| Compound | System | Method | Remark | Result |
|---|---|---|---|---|
| pristine copper (111) substrate | Cl atom (bonded to C, and to Cu of the surface) of intact adsorbed CH3Cl, surface coverage 1.14 nm⁻² | PBEsol ΔSCF on r²SCAN+rVV10 geometries | not checked against measurements | BE(Cl 2p3/2) + Φ(adsorbate-free surface) − BE(Cl 2p3/2, Cl bonded to C in CH3Cl gas) -1.34 eV |
| bare, unpassivated (001) surface of the C54 polymorph of TiSi2 | Cl atom (in Cl3Mo; bonded to Mo) of reacted MoCl5 (split into Cl3Mo (on Si and Ti) and 2 × Cl (on Ti)), surface coverage 0.64 nm⁻² | r²SCAN ΔSCF on r²SCAN+rVV10 geometries | not checked against measurements; the thin slab distorts; the surface is metastable, as it has a lower form; may be in another magnetic state; other products may be lower | BE(Cl 2p3/2) + Φ(adsorbate-free surface) − BE(Cl 2p3/2, Cl bonded to H in HCl gas) -6.38 eV; Cl 2p3/2 BE shift, initial-state part (adsorbate-free surface WF added, reference: Cl bonded to H in gas-phase HCl) -2.25 eV; electronic relaxation part of the work-function-corrected chlorine 2p3/2 XPS shift vs. Cl attached to H in HCl vapour (Φ of the adsorbate-free surface added) -4.13 eV |
| pristine ruthenium (0001) substrate | Cl atom (in Cl4Ta; bonded to Ta, and to Ru of the surface; one of 3 alike) of the adsorbed product of the step TaCl5 → TaCl4* + Cl*, surface coverage 0.99 nm⁻² | PBEsol ΔSCF on r²SCAN+rVV10 geometries | not checked against measurements; the product may have lower forms | ΔEB(Cl 2p3/2) + Φ(adsorbate-free surface), relative to the average over 5 Cl bonded to Ta in gaseous TaCl5 -1.91 eV |
| hydroxylated hexagonal La2O3(0001) surface at a coverage of 10.0 OH nm⁻² | Cl atom (bonded to 3 La of the surface; accepting an H bond from O) of reacted SiHCl3 (split into Cl2HSi (on O) and Cl (on La)), surface coverage 0.83 nm⁻² | PBEsol ΔSCF on r²SCAN+rVV10 geometries | not checked against measurements; one of several forms of this termination; the surface is metastable, as it has a lower form; other products may be lower; a little less sure, as it converged slowly | ΔBE(Cl 2p3/2) vs. Cl bonded to Si in SiHCl3(g) -4.87 eV |
| fluorinated wurtzite ZnO(10-10), with 11.9 F per nm² | Cl atom (in AlCl2; bonded to Al; Cl-Al 2.08 Å) of reacted AlCl3 (split into AlCl2 (on F and O) and Cl (on Zn)), coverage 0.75 per nm² | PBEsol ΔSCF on r²SCAN+rVV10 geometries | not checked against measurements; the surface is metastable, as it has a lower form; other products may be lower | ΔBE(Cl 2p3/2) vs. Cl bonded to Al in AlCl3(g) -1.40 eV |
| bare m-HfO2(-111) surface | Cl atom (bonded to Hf of the surface) of the adsorbed product of the step TiCl3* → TiCl2* + Cl* (earlier: TiCl4 dissociates at its bond to Cl), surface coverage 0.76 nm⁻² | HSE06 ΔSCF on r²SCAN+rVV10 geometries | not checked against measurements; the product may have lower forms | ΔBE(Cl 2p3/2) vs. Cl bonded to Ti in TiCl4(g) -2.71 eV |
| bare Rh(111) | Cl atom (bonded to 3 Rh of the surface) of the adsorbed product of the step TaCl5 → TaCl4* + Cl*, coverage 1.01 per nm² | RPBE ΔSCF on r²SCAN+rVV10 geometries | not checked against measurements; the product may have lower forms | ΔEB(Cl 2p3/2) + Φ(adsorbate-free surface), relative to the average over 5 Cl bonded to Ta in gaseous TaCl5 -2.29 eV |
| bare Co(0001) | Cl atom (bonded to 3 Co of the surface; one of 2 alike) of reacted WCl6 (split into Cl4W (on Co) and 2 × Cl (on Co)), coverage 1.19 per nm² | PBEsol ΔSCF on r²SCAN+rVV10 geometries | not checked against measurements; other products may be lower | BE(Cl 2p3/2) + Φ(adsorbate-free surface) − BE(Cl 2p3/2, Cl bonded to W in WCl6 gas) -1.91 eV |
| bare anatase TiO2(101) | Cl atom (bonded to Hf, and to Ti of the surface; one of 3 alike) of intact adsorbed HfCl4, coverage 0.86 per nm² | HSE06 ΔSCF on r²SCAN+rVV10 geometries | not checked against measurements | ΔBE(Cl 2p3/2) vs. Cl bonded to Hf in HfCl4(g) -2.24 eV |
| O(2×1)/W(110) with threefold-hollow adsorption at θ_O = 0.5 | Cl atom (in Cl3Ti; bonded to Ti) of the adsorbed product of the step TiCl4 → TiCl3* + Cl*, surface coverage 0.88 nm⁻² | PBEsol ΔSCF on r²SCAN+rVV10 geometries | not checked against measurements; the product may have lower forms | BE(Cl 2p3/2) + Φ(adsorbate-free surface) − BE(Cl 2p3/2, Cl bonded to Ti in TiCl4 gas) -2.58 eV |
| bare Si(100), with buckled dimers (p(2×2)) | Cl atom (in Cl3W; bonded to W, and to Si of the surface; one of 2 alike) of reacted WCl5 (split into Cl3W (on Si) and 2 × Cl (on Si)), coverage 0.85 per nm² | r²SCAN ΔSCF on r²SCAN+rVV10 geometries | not checked against measurements; other products may be lower | ΔBE(Cl 2p3/2) vs. Cl bonded to H in HCl(g) -2.54 eV; Cl 2p3/2 BE shift, initial-state part (reference: Cl bonded to H in gas-phase HCl) 1.16 eV; final-state relaxation contribution to the Cl 2p3/2 chemical shift from chlorine bonded to hydrogen in the free HCl molecule -3.70 eV |
| bare β-Ga2O3(010) | Cl atom (bonded to O of the surface) of reacted Cl2 (split into Cl (on O) and Cl (on Ga)), coverage 0.73 per nm² | r²SCAN ΔSCF on r²SCAN+rVV10 geometries | not checked against measurements; the surface is metastable, as it has a lower form; other products may be lower; less sure, as electrons probably drifted into a level that the hole pulls down | Cl 2p3/2 binding energy shift relative to Cl bonded to Cl in gas-phase Cl2 -0.64 eV; Cl 2p3/2 binding-energy shift due to final-state effects (relative to Cl bonded to Cl in Cl2 gas) -2.18 eV |